First-principles data

Ti2VSn (P4/mmm) / DFT (LDA) (remark: doubtful: it includes the strain energy of another functional's geometry) / E$_{form}$: -0.2 eV atom⁻¹